In₂NSb in P4/mmm by PET-MAD-S 1.6 (machine-learned potential) => mean atomic volume 21.3 Å³ per atom